First-principles data

Interstitial Ar in monoclinic HfO2 in P21/c (in the growth that favours it most, with chemical potentials relative to the elements of 0 eV for Ar) was studied in r2SCAN with HSE06 band edges (remark: a lower state may be missing; not checked against measurements), where its formation energy with Fermi level at valence band top (charge +2) equals 3.78 eV, its formation energy with Fermi level at valence band top (charge +1) equals 5.50 eV, its formation energy with Fermi level at valence band top (charge 0) equals 6.80 eV, its formation energy with Fermi level at valence band top (charge -1) equals 12.09 eV and its formation energy with Fermi level in mid gap equals 6.80 eV. Within rev-vdW-DF2//r2SCAN+rVV10, the reaction O-H* + Hf(NMe2)4 → O-Hf(NMe2)3* + HNMe2 (Hf(NMe2)4 = tetrakis(dimethylamido)hafnium) at a full inhibitor layer of butyltrihydroxysilane (bound by Si(nBu)(OH)3 + H* → SiC4H11O2* + H2O; 2.8 per nm²) on amorphous SiO2 with 4.1 OH/nm² (1.45 nm² cell) (remark: not checked against measurements; an unconfirmed saddle; one patch of a glass that a learned potential made; the slab has a lower form) is found to have a transition-state energy (relative to the separated reactants) of -0.17 eV and an activation barrier (from the adsorbed state) of 1.03 eV. Within r2SCAN+rVV10, the reaction Si-CH3 + H2O → Si-OH + CH4 of one molecule with one Si-CH3 bond in Si36N22C28H54 model of a-SiCN:H at 39 at% H (at one 1.87 Å bond picked as typical, with the attacked Si bonded to 2 N and 2 C, and the leaving C to 3 H and 1 Si at angles of 110°, 111° and 113° to the bond) (remark: this method missed its lab check on reaction energies; the glass is a bond-switching model) is found to have a free energy of reaction (each gas at 1 bar, with the by-product removed to the gas, 25 °C) of -1.13 eV, a free energy of reaction (each gas at 1 bar, with the by-product removed to the gas, 400 °C) of -1.06 eV and a free energy of reaction (each gas at 1 bar, with the by-product removed to the gas, 900 °C) of -0.95 eV. Within r2SCAN+rVV10, CF on clean RuAl(110) (coverage 1.00 per nm², intact) (remark: this method missed its lab check; at best metastable, as a reacted form is lower in r2SCAN+rVV10) is found to have an adsorption energy (negative if bound) of -5.39 eV. Within PBE0-D3(BJ)//ωB97X-D3(BJ), the gas-phase dissociative ionization e⁻ + SnH3(SMe) → SnH3 + SMe⁺ + 2 e⁻ (remark: not checked against measurements) is found to have a thermochemical threshold energy at 0 K of 11.96 eV. gaseous SiMe3(NEtMe) (name: (ethylmethylamino)trimethylsilane) was studied in binary-encounter-Bethe (BEB) theory on Hartree-Fock orbitals with an ωB97M-V threshold (remark: not checked against measurements), where its total electron-impact ionization cross section at 8 eV equals 0.0171 Å², its total electron-impact ionization cross section at 10 eV equals 0.406 Å², its total electron-impact ionization cross section at 12 eV equals 0.836 Å², its total electron-impact ionization cross section at 15 eV equals 2.41 Å², its total electron-impact ionization cross section at 20 eV equals 7.41 Å² and its total electron-impact ionization cross section at 30 eV equals 14.8 Å². formation of the CHFCHCH2⁺ fragment ion via e⁻ + CH2FCH=CH2 → CHFCHCH2⁺ + H + 2e⁻ in the gas phase (parent molecule: 3-fluoropropene) was studied in r2SCAN-D4//ωB97X-D3(BJ), where its thermochemical threshold energy at 0 K equals 11.24 eV. Within rev-vdW-DF2, surface-bound Mo[N(CH3)2]3 on Mo5Si3(110) with silicon termination is found to have a longest C-N bond length within the adsorbate of 1.48 Å. bond cleavage in adsorbed SiH2I yielding SiHI* + H* on the Mo/Si termination of tetragonal MoSi2(110) was studied in harmonic transition-state theory on r2SCAN+rVV10//rev-vdW-DF2 (remark: the same calculation in rev-vdW-DF2 missed its lab check on barriers), where its log10 of the forward rate constant in s⁻¹ (200 °C) equals 10.9, its log10 of the forward rate constant in s⁻¹ (300 °C) equals 11.2, its log10 of the forward rate constant in s⁻¹ (400 °C) equals 11.5 and its log10 of the backward rate constant in s⁻¹ (300 °C, per site at unit coverages) equals 12.2. The reaction EtOH → C2H5O* + H* (by C-H scission; EtOH = ethanol) on bare Mo(110) (1.12 nm² cell) was studied in r2SCAN+rVV10, where its C-H distance at the transition state (a bond that the reaction breaks) equals 1.49 Å and its lower bound on the transition state's imaginary frequency equals 1074 cm-1. Within r2SCAN+rVV10, the reaction Si-O + HCl → Si-Cl + H-O of one molecule with one Si-O bond in fluorine-doped silicate glass (SiOF) with 7 at% F (Si36F8O68 supercell) (at one 1.62 Å bond picked for a low product, with the attacked Si bonded to 1 F and 3 O, and the leaving O to 2 Si at an angle of 135° to the bond, in the product) (remark: the glass is a bond-switching model) is found to have a distance from the attacked Si to the leaving O of 3.45 Å, a distance from the attacked Si to the molecule's Cl of 2.01 Å, a distance from the molecule's Cl to the transferred H of 3.99 Å and a distance from the leaving O to the transferred H of 0.97 Å. perovskite CaTiO3 with 2 Al substituting for Ti and 1 O vacancy per 8 formula units (lowest arrangement found, stress-free, space group P1, pseudocubic axes a ≤ b ≤ c, single domain at 0 K and fixed strain) was studied in LDA (remark: the same calculation in r2SCAN+rVV10 missed its lab check; the cell is polar, so this may be a frozen ferroelectric's response; r2SCAN+rVV10 overestimates undoped CaTiO3's permittivity), where its permittivity between fields of ±1 MV/cm (along c) equals 115, its polarization induced by 1 MV/cm (along c, in the stiffer sense) equals 9.12 μC/cm², its energy density stored at 1 MV/cm (along c, in the stiffer sense) equals 4.05 J/cm³, its polarization induced by 1 MV/cm (along c, in the softer sense) equals 11.12 μC/cm² and its energy density stored at 1 MV/cm (along c, in the softer sense) equals 4.96 J/cm³. A Zn atom (with a share of the trapped electrons; neighbours O at 1.90 and 2.08 Å; nearest metal Zn at 2.73 Å; 2.59 Å from the defect) at an O vacancy holding one H (charge -1; as H on metal; the missing O was bonded to 4 Zn; nearest metals Zn at 1.8 Å, Zn at 1.9 Å, Zn at 2.4 Å, Zn at 2.6 Å and Zn at 3.2 Å) in amorphous oxide of In and Zn in the atomic ratio 1:5 was studied in r2SCAN (remark: such values missed their lab check; a learned potential made the glass; it may ionize in a larger cell; metals trap two of the electrons, and in HSE06 such forms are almost never as stable as charge +1; the sign means little, as η is near 1), where its quadrupole coupling C_Q of ⁶⁷Zn equals 36.0 MHz and its field-gradient asymmetry η equals 0.84. Within CCSD(T)//ωB97X-D3(BJ), the gas-phase ion-pair formation e⁻ + Ru(NH2)3 → Ru(NH2)2⁺ + NH2⁻ + e⁻ (remark: not checked against measurements) is found to have a thermochemical threshold energy at 0 K of 9.84 eV. Within PBEsol, wurtzite-type GaN with lanthanum substituted on 16.7% of the cation sites ((0001) film at -1% biaxial strain, one quasi-random Ga40La8N48 cell) (remark: not checked against measurements) is found to have a static permittivity perpendicular to c (at fixed strain) of 13.24 and a static permittivity along c (at fixed strain) of 15.20. A C atom (in C2H5Zn; bonded to 3 H and C) of reacted ZnEt2 (split into C2H5Zn (on Al) and C2H5 (on Al)) on bare Al(111) slab (coverage 0.91 per nm²) was studied in r2SCAN ΔSCF on r2SCAN+rVV10 geometries (remark: not checked against measurements; other products may be lower), where its initial-state part of the C 1s shift (relative to C bonded to 3 H and C in gaseous ZnEt2, after adding the adsorbate-free surface's work function) equals 0.04 eV. Interstitial zinc atom at a 90° Shockley partial dislocation in elemental silicon (Si) in Fd-3m, #227 (Burgers vector 1/6⟨112⟩, line along ⟨110⟩, glide plane (111), core structure: glide set, with the double-period reconstruction, one defect per 15.4 Å of line) was studied in r2SCAN (remark: this method missed its lab check), where its binding energy to the dislocation (positive if they attract, Fermi level 0.07 eV above the valence band) equals 0.75 eV and its binding energy to the dislocation (positive if they attract, Fermi level 0.59 eV above the valence band) equals 1.08 eV. interstitial In in a-SiOₓ with stoichiometry parameter x = 1.5 (charge 0, mean over cells' lowest sites) was studied in r2SCAN (remark: the glass is a bond-switching model), where its net spin moment equals 1 μB. the fcc Ir Σ25(534)[11-2] STGB was studied in RPBE (remark: the same calculation in r2SCAN missed its lab check), where its grain boundary energy equals 1.448 J/m². Within optB88-vdW//rev-vdW-DF2, the reaction AlH(Me-amd)* → Al(Me-amd)* + H* on Al/Ir-terminated IrAl(110) (Me-amd: N,N'-dimethylacetamidinate) (remark: this method puts whole depositions too far uphill; a bond is so stretched that an adsorbate may be little more than its pieces) is found to have a reaction energy (each species adsorbed separately) of -0.04 eV. Within r2SCAN+rVV10, Cr-substituted AlN in the rocksalt structure (Cr cation-site fraction 50%) (stress-free, one quasi-random Al24Cr24N48 cell) (remark: an electronic state is unsure) is found to have an effective coordination number of Al of 6.0, a mean bond length of Al of 2.040 Å, an effective coordination number of Cr of 6.0, a mean bond length of Cr of 2.070 Å, an effective coordination number of N of 6.0 and a mean bond length of N of 2.054 Å. Within PBE0-D3(BJ)/SMD//B3LYP-D4 with no outer waters and a literature proton hydration energy, the aqueous half-reaction [VO(OH)3] + H2O + e⁻ ⇌ [VO(OH)3(H2O)]⁻ (remark: the same calculation in ωB97M-V/SMD missed its lab check; the method's mean absolute error on like measurements is 0.38 V) is found to have a standard reduction potential vs SHE of -0.14 V. tetragonal (P42/nmc) ZrO2 with uncompensated vacancies on 3.12% of the O sites (clamped to the polar phase's (001) plane at -2% biaxial strain, in its own lowest orientation, Zr32O62 cell) was studied in r2SCAN+rVV10, where its mean Bader charge of Zr equals 2.62 e and its mean Bader charge of O equals -1.35 e. gaseous MoCpMe(CO)⁺ (doublet, cation of: carbonyl(cyclopentadienyl)(methyl)molybdenum) was studied in ωB97X-D3(BJ), where its zero-point energy equals 3.508 eV. Within r2SCAN, magnesium monoxide (MgO) in Fm-3m, #225 (in tension along [110], other stresses relaxed) is found to have a transverse strain (along [001], at 1% tensile strain) of -0.3 %, a transverse strain (along [001], at 2.5% tensile strain) of -0.7 %, a transverse strain (along [001], at 5% tensile strain) of -1.5 %, a transverse strain (along [001], at 7.5% tensile strain) of -2.2 %, a transverse strain (along [001], at 10% tensile strain) of -2.9 % and a transverse strain (along [001], at 12.5% tensile strain) of -3.6 %. A surface O atom (bonded to H and Al, and to Ge of the adsorbate; 0.1 Å below the adsorbate-free surface's top heavy atom) beside intact adsorbed GeCl4 on amorphous Al2O3 with 7.2 OH per nm² (coverage 0.90 per nm²) was studied in r2SCAN on r2SCAN+rVV10 geometries (remark: one small patch, and a learned potential made the glass; the surface is metastable, as it has a lower form; a bond of the surface opens), where its Bader charge of O (ground state) equals -1.38 e and its Bader charge of O (with the core hole, counting its charge) equals -0.89 e. the aqueous conversion of [Ru(HO2)2(H2O)4]²⁺ (octahedral, singlet, ligand bound by 2 O, protonated at O ×2) to [Ru(HO2)2(H2O)4]²⁺ (octahedral, triplet, ligand bound by 2 O, protonated at O ×2) (ligand, in any protonation state: peroxide) was studied in LC-ωPBE-D3(BJ)/SMD//B3LYP-D4 with no outer waters (remark: not checked against measurements), where its standard Gibbs energy change at 25 °C equals 5.8 kJ/mol. Within PBE0-D3(BJ) on r2SCAN+rVV10 geometries, the reaction Si-N + H2 → Si-H + H-N of one molecule with one Si-N bond in Si2N2O glass (at one 1.73 Å bond picked as typical, with the attacked Si bonded to 1 O and 3 N, and the leaving N to 3 Si at angles of 86° and 119° to the bond) (remark: barely checked against measurements; a learned potential made the glass; other bonds change too; probably about 0.2 eV too low, to judge by coupled cluster on molecules; the highest of 3 saddles; the attacked bond doesn't fully break) is found to have a transition-state energy (relative to the free gas and the empty glass) of 2.63 eV and an activation barrier (from the molecule's lowest state beside the bond) of 1.85 eV. an O vacancy with added H near the interface of Al2O3 on GaN(0001) (0.8 Å into the amorphous Al2O3 from interface 1, the Ga face, (0001), of GaN against Al2O3) was studied in HSE06 (remark: one site in one model; a lower structure may be missing; not checked against measurements), where its passivation reaction energy (negative if exothermic) exchanging atoms with H2 molecules (Fermi level at mid-gap of GaN) equals -0.63 eV. The reaction Co* + 2 Cl* + 2 NMe3(g) → Co vacancy + CoCl2(NMe3)2(g) at a top Co atom (originally bonded to 5 Cl) on (10-14) facet of CoCl2 (1.49 nm² cell) was studied in r2SCAN+rVV10 (remark: not checked against measurements), where its overall reaction energy per atom removed equals 0.09 eV. Within CCSD(T)//PBE0-D3(BJ), the gas-phase reaction cyclo[C(CH3)(SiH3)CHCHCHCH] → cyclo[C(CH2)CHCHCHCH] + SiH4 (remark: not checked against measurements) is found to have a reaction enthalpy at 298 K of 107.6 kJ/mol. zirconium monosilicide (ZrSi) in Cmcm, #63 (0.2 at.% excess Si) was studied in r2SCAN + transition-state theory with r2SCAN vibrations (remark: this method missed its lab check on diffusion in compounds; a lower path may exist), where its Arrhenius activation energy at 300 °C of the net-transport (not tracer) diffusivity of whole formula units (along c) equals 3.97 eV, its log10 of the net-transport (not tracer) diffusivity of whole formula units in cm²/s at 100 °C (along c) equals -56.9, its log10 of the net-transport (not tracer) diffusivity of whole formula units in cm²/s at 300 °C (along c) equals -38.1, its log10 of the net-transport (not tracer) diffusivity of whole formula units in cm²/s at 400 °C (along c) equals -32.9, its prefactor of the net-transport (not tracer) diffusivity of whole formula units (along c) equals 0.0006 cm²/s and its activation volume of the net-transport (not tracer) diffusivity of whole formula units (along c) equals 1.19 atomic volumes.